Formula	Space group	Case	Method	Remark	Result
surface dissociation step CH3NH2* + * → CH3NH* + H* on N/Ti-terminated TiN(100)	-	-	harmonic transition-state theory on optB88-vdW//rev-vdW-DF2	the same calculation in rev-vdW-DF2 missed its lab check on barriers	log10 of the forward rate coefficient in s⁻¹ at 200 °C 2.6; log10 of the forward rate coefficient in s⁻¹ at 300 °C 4.4; log10 of the forward rate coefficient in s⁻¹ at 400 °C 5.7; log10 of the site-normalized backward rate constant in s⁻¹ at unit coverages, 300 °C 7.6; log10 of the reaction probability per gas-surface collision at 300 °C -3.4
otherwise H-passivated Ge(001)-2×1 surface	-	reaction Si3H8(g) → Si2H5* + SiH3* (dissociative adsorption) at the two atoms of one dimer (bare Ge and bare Ge), 2.56 nm² cell	HSE06-D3(BJ)//r²SCAN+rVV10 with a ωB97M-V cluster correction	not checked against measurements; one fragment hasn't reached its own site; other bonds change too	energy of the product relative to the separated reactants -0.69 eV
fluorinated (110)-oriented rutile SnO2 with a surface fluorine concentration of 9.3 atoms nm⁻²	-	reaction Sn(acac)* + F* + Hacac(g) → Sn(acac)2* + HF(g) at a top Sn atom (originally bonded to 5 O and 1 F), 1.29 nm² cell	r²SCAN+rVV10	not checked against measurements; a state may be metastable; sensitive to the slab's thickness	reaction energy of ligand uptake 0.98 eV
decomposition of adsorbed BOC(CF3)(CHC(CF3)(O)) to adsorbed hexafluoroacetylacetonate and an adsorbed boron atom on Rh(211)	-	hfac: hexafluoroacetylacetonate	RPBE//rev-vdW-DF2	not checked against measurements	ΔE_rxn (species adsorbed separately) 0.56 eV
H at the coincidence interface of Rh(111) with N-terminated wurtzite AlN(000-1)	-	most stable interstitial site, one solute atom per 0.75 nm², matched at 4:3 surface cells, rotated by 30°, AlN strained by -0.1% and -0.1%	r2SCAN meta-GGA	not checked against measurements; an idealized interface, with no sites tried inside the AlN	E_seg relative to an interstitial site in bulk Rh (negative if bound) -0.09 eV
amorphous HfO2 film surface with an areal OH density of 6.7/nm²	-	reaction [C6H5N]H* + Hf(NMe2)4 → [C6H5N]Hf(NMe2)3* + HNMe2 (Hf(NMe2)4 = tetrakis(dimethylamido)hafnium) at a full inhibitor layer of aniline (bound by aniline + OH* → C6H6N* + H2O; 4.2 per nm²), less one molecule per cell,, 1.19 nm² cell, gas at 10 Pa	transition-state theory on r²SCAN+rVV10	not checked against measurements; one patch of a glass that a learned potential made; with estimated vibrations	log10 of the forward prefactor in s⁻¹ at 250 °C, with the adsorbed state as the initial state 9.2; log10 k_fwd (k_fwd in s⁻¹, adsorbed reactant) at 250 °C -3.1
cubic Al	Fm-3m	free-standing (110) nanofilm (thickness 2.96 nm), 21 atomic layers	r2SCAN meta-GGA	this method missed its lab check on elements' work functions	Φ 4.09 eV
amorphous mixed oxide of indium, gallium and zinc in the atomic proportions 2:2:1	-	O atom (bonded to 3 In at 2.04 to 2.07 Å), defect-free, quenched sample 2	HSE06 on r²SCAN geometries	such values missed their lab check; a learned potential made the glass	nuclear quadrupole coupling constant C_Q of ¹⁷O 4.19 MHz